First-principles data

Task: estimate the r2SCAN result for the (321) surface plane of V₄Zn₃NdO₁₂ [Im3̄, No. 204] (remark: perhaps lowered by a distortion).
Answer: surface energy per unit area 1.3 J/m²

Q: What does r²SCAN+rVV10 give for the (101̄) surface plane of V₃GdO₉ [C2/c, No. 15] (remark: a learned potential puts a cut that couldn't be used 0.07 J/m² lower)?
A: The electron affinity (semilocal DFT) is 5.93 eV and the VBM depth below vacuum (semi-local functional) is 8.95 eV.

Task: estimate the r2SCAN result for the (010) surface of Zr3V(P2O7)4 [P1].
Answer: surface energy per unit area 0.8 J/m²

Q: What does r²SCAN+U give for Ni₂Fe₃NbP₆O₂₄ [R3, No. 146]?
A: The formation enthalpy is -2.3 eV per atom.

Q: What does r2SCAN give for the (010) surface plane of BiLuO₄ [P2/c, No. 13]?
A: The surface energy per unit area is 1.1 J/m².

Q: What does r2SCAN give for the (101) surface plane of Hf₅Ge₄ [Pnma, No. 62]?
A: The surface energy per unit area is 1.7 J/m².

Task: estimate the r2SCAN result for TcW₁₂Sc₇O₄₈ [P1, No. 1].
Answer: incompressibility 37 GPa

Task: estimate the HSE06 result for Ga₄In₂O₉ [P3̄c1, No. 165].
Answer: smallest HSE06 direct gap between the first and second conduction bands near the band edge (up to 5 eV) 1.43 eV

Task: estimate the r²SCAN+rVV10 result for Ba₅O₄ [I4/m, No. 87].
Answer: volume per atom 24 Å3/atom

Q: What does r2SCAN give for the (112) surface plane of Al₅NiY [P4/mmm, No. 123] (no spin)?
A: The E_vac − EF is 4.2 eV.

Task: estimate the HSE06 result for MgCu₂SiTeSe₃ [Cm, No. 8].
Answer: formation enthalpy -0.6 eV per atom

Q: What does r²SCAN+rVV10, averaged at 300 K give for Li2BeSiO4 [Pc]?
A: The direction-averaged hole mass is 3.52 m_e.

Task: estimate the r2SCAN result for W₃Nb₂Ta₄ [P3̄m1, No. 164].
Answer: formation enthalpy -0.1 eV per atom

Task: estimate the r²SCAN+rVV10 result for the (011) surface plane of ScZnKTe₃ [Cmcm, No. 63].
Answer: surface energy per unit area 0.4 J/m²

Task: estimate the r²SCAN+rVV10 result for bcc Sr.
Answer: theoretical density 2.67 g/cm³, decomposition energy (negative if stable) 25 meV per atom, cohesive energy 1.93 eV per atom and total DOS at the Fermi energy 1.27 per eV per atom
Measurements on it find a density of 2.52 g/cm³ (γ, bcc, high-temperature phase, actual measurement temperature unclear). Measurements on Sr (Fm-3m) find a cohesive energy of 39 kcal/mol (heat of sublimation).

Q: What does PBEsol give for Sn₄ZnCa₂₃O₃₂ [Cmmm, No. 65]?
A: The incompressibility is 107 GPa.